Heusler FeCo₂Ge, Pb substitutional on Fe, site fraction 1/8; r2SCAN; near-Fermi-level density of states (DOS, window half-width ≈ 0.4 eV) 0.223 states/eV per atom; spin polarization near E_F 45.17 %; net magnetic moment of the simulation cell (spin only) 44 μ_B; maximum site-projected spin moment 3.145 μ_B
ScInAl₂N₄ [#25], neutral Al vacancy (site 1 of 2), 32-atom supercell, elemental reference states; HSE06 (remark: doubtful: it includes the strain energy of another functional's geometry); E_form 9.06 eV
TaSnSe2 [P63/mmc]; rev-vdW-DF2 (remark: doubtful); near-Fermi-level density of states (DOS, window half-width ≈ 0.2 eV) 0.414 states/eV per atom
Nb2Ru, (001) film, about 10 Å thick; HISS; calculated band gap E_g 0.00 eV
L12 Ni₃Ge, Mn substitutional on Ge, site fraction 1/8; HSE06 (remark: doubtful); substitution energy -1.31 eV
Mg2AgInS4 [Cm], (010) surface, 6.1 Å film; PBEsol; surface energy 0.53 J/m^2
In₅GaAlP₇ [#160], neutral P vacancy (site 7 of 7), 42-atom host supercell; SCAN0 (remark: doubtful); calculated widest gap in the density of states around E_F 0.511 eV; net magnetic moment of the simulation cell (spin only) 1 μ_B
GaAlBN₃ [#36], neutral B self-interstitial, 24-atom supercell, elemental reference states; r2SCAN+D3(BJ)-ATM; E_form 4.76 eV
ReSTe [F-43m], Cd substituting for Re, 1 in 16; PBEsol (remark: doubtful); substitution energy 2.20 eV
Rh₃Ni₂CuAl₆(001) slab [#12], thickness t = 18.7 Å; HSE06; work function Φ 4.88 eV
Co11Cu3 [P-6m2]; r2SCAN+rVV10; near-Fermi-level density of states (DOS, window half-width ≈ 0.4 eV) 0.747 states/eV per atom; spin polarization near E_F -64.06 %; maximum site-projected spin moment 1.898 μ_B
Sc₃Ni₈In [#156]; r2SCAN+rVV10; near-Fermi-level density of states (DOS, window half-width ≈ 0.4 eV) 0.793 states/eV per atom
β1-Cu3Al [Fm-3m], Cr substituting for Cu (next to 4 Al and 4 Cu), 1 in 24; PBEsol; substitution energy 1.25 eV
GaAl₂As₃ [#31]; r2SCAN (remark: doubtful); electron band mass 0.33 mₑ
Co₂Cu₅(100) slab [#12], thickness t = 8.2 Å; r2SCAN; mean nearest-neighbour distance 2.437 Å; geometric slab thickness excluding atomic radii 7.527 Å; closest atom–atom distance 2.359 Å
SrZnO2 [Pnma], (010) surface, 6.6 Å film; HSE06; IP 5.84 eV
SrCaZn₂O₄ [#31]; MACE-MPA-0 (machine-learned potential); Voigt–Reuss–Hill shear modulus 50.00 GPa; VRH Young's modulus 123.9 GPa; maximum zone-centre phonon frequency ω_max of the modelled cell 576.7 1/cm; E_mix (ref. SrZnO₂ and CaZnO₂, both Pnma) 11.11 meV/atom; VRH Poisson's ratio 0.239; polycrystalline P-wave velocity 5.401 km s⁻¹
Cd3HgZn4Te8 [R3m], V substituting for Zn (site 2 of 4), 1 in 12; HSE06; substitution energy 0.03 eV
Sc₂CoSnO₆ [#146], P substitutional on O (site 1 of 2), site fraction 1/24; r2SCAN; net magnetic moment of the simulation cell (spin only) 11 μ_B; maximum site-projected spin moment 2.621 μ_B
Cs2BaCd2Se4 [C2/m], Cl substituting for Se (3-fold site), 1 in 12; r2SCAN; substitution energy 0.25 eV
NbRhNi₂ [#59]; SOGGA; near-Fermi-level density of states (DOS, window half-width ≈ 0.2 eV) 0.488 states/eV per atom
Y₃Co₂Sn₃(010) slab [#12], thickness t = 10.8 Å; r2SCAN; work function Φ 4.26 eV
LiGaSi₂O₆ [#15], Sb substitutional on Si, site fraction 1/8; r2SCAN (remark: doubtful); calculated widest gap in the density of states around E_F 1.958 eV
Cu₃AsS₂Se₂ [#42], Sn substitutional on As, site fraction 1/4; HSE06; near-Fermi-level density of states (DOS, window half-width ≈ 0.4 eV) 0.233 states/eV per atom